Ga7P4Sb3 (R3m) by PBEsol → lowest optical phonon at the zone centre (negative if imaginary) 30.58 cm⁻¹
K3CuO2 (Ibam) by r2SCAN → mean electron effective mass 0.78 electron masses
ordered Mg0.2Cd0.4Zn0.4Te (I-4m2) by r2SCAN+SOC → formation energy -0.64 eV per atom
CrTe2 (Pa-3) by SevenNet-l3i5 (machine-learned potential) → volume 25.0 Å³ per atom
Li2IrSb (F-43m) by SevenNet-0 (machine-learned potential) (remark: without LO-TO splitting) → highest zone-center phonon frequency 344 cm⁻¹
titanite-type CaGe2O5 (C2/c), (001) plane strained biaxially by +1% by HSE06 → theoretical band gap 4.51 eV
WRu2Ag (Cmcm) by r2SCAN+SOC → volume 14.8 Å³ per atom
AgMnInSe3 (P1) by LDA → largest spin moment on one atom 3.907 μB
Sn2AsSe (R-3m) by SevenNet-0 (machine-learned potential) → lowest optical phonon at the zone centre (negative if imaginary) -34.25 cm⁻¹
Sc3CuO (Pm-3m) by MS0 → volume 16.4 Å³ per atom
TlBiS2 (R3m), lattice parameters set to TlBiSe2 values by BEEF-vdW (remark: without LO-TO splitting) → highest zone-center phonon frequency 216 cm⁻¹
AlGa3Te6 (P1) by PET-OMAD-S (machine-learned potential) → lowest optical phonon at the zone centre (negative if imaginary) 36.70 cm⁻¹